Formula & Symmetry & Method & Result \\
\hline
Y3AgSiS7 & P63 & HSE06 & magnetic moment per atom 0.0 μB per atom \\
NiY4As & P2_1/m & r2SCAN & largest atomic magnetic moment 0.24 Bohr magnetons; saturation magnetization 0.11 T; absolute value of the spin polarization at EF 9 %; energy gain of the FM state over the most stable alternative spin configuration 0.0 meV per magnetic atom \\
RhNiCr & P2/m & r2SCAN & largest atomic magnetic moment 2.80 Bohr magnetons; saturation magnetization 0.00 T; absolute value of the spin polarization at EF 0.0 %; energy gain of the FM state over the most stable alternative spin configuration -137.3 meV per magnetic atom \\
MoCrCl6 & Fdd2 & HSE06+D3 & calculated lowest direct bandgap 2.58 eV; theoretical density 3.26 g/cc \\
Li2Y3CuGe3 & R3m & r2SCAN & calculated band gap Eg 0.0 eV \\
BaC2N2 & P4_2/nmc & r2SCAN & theoretical density 2.91 g/cc; ΔE vs. competing phases 339 meV/atom; cohesion energy 5.78 eV per atom \\
Th2Co9Ni8 & R-3m & r2SCAN & heat of formation -0.1 eV per atom \\
RuCs2Cl6 & Fm-3m & r2SCAN+rVV10 & heat of formation -1.6 eV per atom \\